Calculations on an O atom (bonded to 2 Ga and 1 Zn at 1.82 to 1.97 Å) in a-InGaZnO (In:Ga:Zn = 2:2:1) (pristine structure from quench run 2) with r2SCAN meta-GGA (remark: such values missed their lab check; a learned potential made the glass) yield a quadrupole coupling C_Q of ¹⁷O of 5.22 MHz and a field-gradient asymmetry η of 0.86.
Calculations on an O atom (bonded to 1 In and 2 Ga at 1.84 to 2.19 Å) in a-In-Ga-O (cation ratio In:Ga = 1:5) (pristine structure from quench run 1) with r2SCAN meta-GGA (remark: such values missed their lab check; a learned potential made the glass) yield a quadrupole coupling C_Q of ¹⁷O of 4.83 MHz and a field-gradient asymmetry η of 0.85.
With LAK on r2SCAN geometries, we obtain for an O atom (bonded to 1 Ga and 3 Zn at 1.81 to 2.05 Å) in a-InGaZnO (In:Ga:Zn = 1:1:4) (pristine structure from quench run 2) (remark: such values missed their lab check; a learned potential made the glass) a quadrupole coupling C_Q of ¹⁷O of -1.65 MHz.
Calculations on an O atom (bonded to 1 In and 2 Ga; to 1 In and 3 Ga without the defect; 3.46 Å from the defect) at an O vacancy (charge 0; the missing O was bonded to 3 In and 1 Zn; nearest metals In at 1.4 Å, In at 2.0 Å, In at 2.7 Å, Zn at 2.7 Å and Ga at 3.1 Å) in non-crystalline InGaZnO₄ formed by cooling at 3 kelvin per picosecond with r2SCAN meta-GGA (remark: such values missed their lab check; a learned potential made the glass; it may ionize in a larger cell) yield a quadrupole coupling C_Q of ¹⁷O of 5.03 MHz and a field-gradient asymmetry η of 0.49.